* CaKRbF$_{4}$ [I4mm]: r²SCAN mean Bader basin volume (Rb) 26.5 Å³, mean Bader basin volume (K) 21.4 Å³, mean Bader basin volume (Ca) 11.0 Å³, mean Bader basin volume (F) 17.8 Å³